Q: What does PET-OMAD-S (machine-learned potential) give for PbSi3Ge4 [#156]?
A: The elastic stiffness constant C44 is 26.85 GPa.

Q: What does PBE give for BaPbZr2O6 [Amm2]?
A: The volume is 15.1 Å³ per atom.

Task: estimate the LDA (VWN) result for L12 Ni3Pt [Pm-3m] (remark: doubtful).
Answer: mean Fermi speed 2.294 10⁵ m/s

Q: What does PBE give for ordered Ga0.2Al0.8As0.8Sb0.2 [#160] (-2.4% equibiaxial strain in (0001), other strain components zero)?
A: The strain energy E_s is 14.42 meV per atom and the mean biaxial stress (tension positive) is -4.049 GPa.

Task: estimate the SevenNet-l3i5 (machine-learned potential) result for IrRu2NiGe2 [#115] (remark: without LO-TO splitting).
Answer: highest Γ-point phonon frequency 258 1/cm

Task: estimate the PBE result for Ni2Bi3 [#164].
Answer: D(E) averaged from about 0.2 eV below to about 0.2 eV above E_F 0.651 states/eV per atom

Q: What does PET-OMat-S (machine-learned potential) give for MoCoAl10 [#148] (remark: without LO-TO splitting)?
A: The highest Γ-point phonon frequency is 407 1/cm.

Task: estimate the LDA result for Sr2ZrRuO6 [#87].
Answer: D(E) averaged from about 0.2 eV below to about 0.2 eV above E_F 0.321 states/eV per atom, DOS spin polarization near E_F -68.24 % and maximum local spin moment 1.367 μB

Q: What does MACE-MPA-0 (machine-learned potential) give for ordered Sc0.5In0.5N [#166] (under uniaxial strain of -4.5% in the [0001] direction)?
A: The lowest q = 0 optical phonon frequency ν_opt (minus sign if imaginary) is 113.5 1/cm.

Task: estimate the PBEsol result for HfSnO4 [P-4m2] (at 10 GPa).
Answer: calculated bandgap energy 2.08 eV

Task: estimate the r2SCAN result for ScRuGe2 [Fm-3m].
Answer: calculated bandgap energy 0.00 eV

Task: estimate the PET-MAD-S 1.6 (machine-learned potential) result for Ti8CN3 [#10] (under uniaxial strain of +1.5% in the [010] direction).
Answer: volume 12.6 Å³ per atom

Task: estimate the PBE0@PBE result for GaAl2BN4 [#156].
Answer: calculated bandgap energy 5.31 eV

Q: What does PBEsol give for ZrCoP [F-43m]?
A: The volume is 14.9 Å³ per atom.

Q: What does r2SCAN give for CdSiAs2 [P3m1]?
A: The D(E) averaged from about 0.2 eV below to about 0.2 eV above E_F is 0.336 states/eV per atom and the mean Fermi speed is 3.790 10⁵ m/s.

Task: estimate the PBEsol result for ordered TlCl0.5Br0.5 [#123].
Answer: hole conductivity effective mass (directional harmonic mean) 0.339 m0, G_VRH 7.47 GPa, E_VRH 20.15 GPa, elastic stiffness constant C11 32.38 GPa and elastic stiffness constant C12 25.97 GPa